Calculated properties

- hexagonal MoWTe4 [P-6m2], Sb atom occupying a Te lattice site (next to 3 W), doped at 1 in 16, biaxially strained by +1% in the (0001) plane: rev-vdW-DF2 substitution energy 1.1 eV
- 2H-SiC, Bi atom occupying a Si lattice site, on 1 of 18 sublattice sites: LDA (remark: doubtful: it includes the strain energy of another functional's geometry) substitution energy 6.3 eV
- hexagonal W2S3Se [P-6m2], Cl atom occupying a S lattice site (site 3 of 3), on 1 of 18 sublattice sites: PET-OMat-S (machine-learned potential) (remark: doubtful: it includes the strain energy of another functional's geometry) substitution energy 0.8 eV
- cubic GaAuScY [P-43m], Ti atom occupying an Y lattice site, on 1 of 8 sublattice sites: PBEsol substitution energy 0.8 eV
- rutile IrO2, F atom occupying an O lattice site, on 1 of 16 sublattice sites: rev-vdW-DF2 (remark: doubtful: it includes the strain energy of another functional's geometry) substitution energy 0.5 eV
- Sb4Se3Te3 [P-1], Si substituting for Sb (site 2 of 2), 1 in 12: LDA (remark: doubtful: it includes the strain energy of another functional's geometry) substitution energy 0.6 eV
- tetragonal PbLi2GeSe4 [I-4], Sn atom occupying a Pb lattice site, on 1 of 4 sublattice sites: PBE (remark: doubtful: it includes the strain energy of another functional's geometry) substitution energy 0.4 eV
- SiGe [I-4m2], Al substituting for Si (next to 2 Ge and 2 Si), 1 in 15: LDA substitution energy 0.6 eV
- monoclinic Mo5W3N8 [Cm], vanadium atom occupying a W lattice site (site 1 of 3), on 1 of 6 sublattice sites: r2SCAN (remark: doubtful: it includes the strain energy of another functional's geometry) substitution energy -1.9 eV
- monoclinic ZnCdMgO3 [P21/m], Au atom occupying a Cd lattice site, on 1 of 4 sublattice sites: PBEsol+D3(BJ) (remark: doubtful: it includes the strain energy of another functional's geometry) substitution energy 3.3 eV
- trigonal Ge7Si [P3m1], In atom occupying a Si lattice site, on 1 of 4 sublattice sites: r2SCAN (remark: doubtful) substitution energy 0.6 eV
- delta-SnAu, Bi atom occupying a Sn lattice site, on 1 of 16 sublattice sites: PBE (remark: doubtful: it includes the strain energy of another functional's geometry) substitution energy 0.3 eV
- trigonal SnTiSe4 [P3m1], Sb atom occupying a Se lattice site (site 3 of 4), on 1 of 16 sublattice sites: LDA (remark: doubtful: it includes the strain energy of another functional's geometry) substitution energy 1.5 eV
- trigonal Ge2Sc2Te5 [P-3m1], Mg atom occupying a Sc lattice site, on 1 of 8 sublattice sites: LDA (remark: doubtful: it includes the strain energy of another functional's geometry) substitution energy 1.9 eV
- trigonal InAlN2 [P3m1], O atom occupying a N lattice site (site 2 of 6), on 1 of 24 sublattice sites: PBE+D3(BJ) (remark: doubtful) substitution energy -1.9 eV
- montroydite (HgO) [Pnma], Br atom occupying an O lattice site, on 1 of 16 sublattice sites: LDA (remark: doubtful: it includes the strain energy of another functional's geometry) substitution energy 2.2 eV